DFT results

MgS7Y4 (#8) / r²SCAN / rate of change of the band gap with pressure: -34.0 meV/GPa / calculated band gap volume deformation potential: 2.61 eV / calculated dE_g^dir/d ln V: 2.10 eV / bulk modulus of elasticity: 76.8 GPa
KEuPdO3 (C2/m) / r²SCAN / rate of change of the band gap with pressure: 1.3 meV/GPa / calculated band gap volume deformation potential: -0.09 eV / calculated dE_g^dir/d ln V: -0.34 eV / volume dependence of the magnetic moment, ∂ln m/∂ln V: 0.10 / bulk modulus of elasticity: 70.5 GPa
Na2NbF6 (P42/mnm) / r²SCAN / rate of change of the band gap with pressure: -3.9 meV/GPa / calculated band gap volume deformation potential: 0.16 eV / calculated dE_g^dir/d ln V: 0.16 eV / volume dependence of the magnetic moment, ∂ln m/∂ln V: 0.03 / bulk modulus of elasticity: 40.7 GPa
S28Si4SnY12 (#1) / r²SCAN / rate of change of the band gap with pressure: -3.4 meV/GPa / calculated band gap volume deformation potential: 0.24 eV / bulk modulus of elasticity: 68.4 GPa
Sr4MnSnO8 (P4/mmm) / r²SCAN+U / rate of change of the band gap with pressure: 31.6 meV/GPa / calculated band gap volume deformation potential: -4.15 eV / calculated dE_g^dir/d ln V: -4.15 eV / volume dependence of the magnetic moment, ∂ln m/∂ln V: 0.45 / bulk modulus of elasticity: 131 GPa
Cu2O6Se3 (#2) / r²SCAN+rVV10 / rate of change of the band gap with pressure: -64.6 meV/GPa / calculated band gap volume deformation potential: 1.60 eV / calculated dE_g^dir/d ln V: 1.42 eV / volume dependence of the magnetic moment, ∂ln m/∂ln V: -0.01 / bulk modulus of elasticity: 24.8 GPa
La2O6PdSc (#12) / r²SCAN / rate of change of the band gap with pressure: -6.6 meV/GPa / calculated band gap volume deformation potential: 0.98 eV / calculated dE_g^dir/d ln V: 0.66 eV / volume dependence of the magnetic moment, ∂ln m/∂ln V: 0.19 / bulk modulus of elasticity: 148 GPa
Ba3LuB9O18 (P63/m) / r²SCAN / rate of change of the band gap with pressure: 97.4 meV/GPa / calculated band gap volume deformation potential: -4.94 eV / calculated dE_g^dir/d ln V: -5.11 eV / bulk modulus of elasticity: 50.7 GPa
Sr5As3H (P63/mcm) / r²SCAN+rVV10 / rate of change of the band gap with pressure: -32.9 meV/GPa / calculated band gap volume deformation potential: 1.36 eV / calculated dE_g^dir/d ln V: 1.20 eV / bulk modulus of elasticity: 41.4 GPa
Ni(BrO4)2·6H2O (#147) / r²SCAN+rVV10 / rate of change of the band gap with pressure: -59.4 meV/GPa / calculated band gap volume deformation potential: 1.49 eV / calculated dE_g^dir/d ln V: 1.50 eV / volume dependence of the magnetic moment, ∂ln m/∂ln V: -0.01 / bulk modulus of elasticity: 25.1 GPa
C6H6BrClKNO3S (P21/c) / r²SCAN+rVV10 / rate of change of the band gap with pressure: -23.9 meV/GPa / calculated band gap volume deformation potential: 0.37 eV / calculated dE_g^dir/d ln V: 0.13 eV / bulk modulus of elasticity: 15.4 GPa
B6H10 (#36) / r²SCAN+rVV10 / rate of change of the band gap with pressure: -193 meV/GPa / calculated band gap volume deformation potential: 1.54 eV / calculated dE_g^dir/d ln V: 1.54 eV / bulk modulus of elasticity: 8.0 GPa
Ag5B2F12 (#2) / r²SCAN / rate of change of the band gap with pressure: -17.1 meV/GPa / calculated band gap volume deformation potential: 0.68 eV / calculated dE_g^dir/d ln V: 0.70 eV / volume dependence of the magnetic moment, ∂ln m/∂ln V: 0.25 / bulk modulus of elasticity: 39.9 GPa
F5RbS (#62) / r²SCAN / rate of change of the band gap with pressure: -74.9 meV/GPa / calculated band gap volume deformation potential: 1.13 eV / calculated dE_g^dir/d ln V: 1.13 eV / bulk modulus of elasticity: 15.1 GPa
BaCa3Se4 (P63/mmc) / r²SCAN+rVV10 / rate of change of the band gap with pressure: -37.1 meV/GPa / calculated band gap volume deformation potential: 1.83 eV / calculated dE_g^dir/d ln V: 1.11 eV / bulk modulus of elasticity: 49.4 GPa
Cu2GaAlSe4 (I-4) / r²SCAN / rate of change of the band gap with pressure: 68.5 meV/GPa / calculated band gap volume deformation potential: -4.86 eV / calculated dE_g^dir/d ln V: -4.86 eV / bulk modulus of elasticity: 71.0 GPa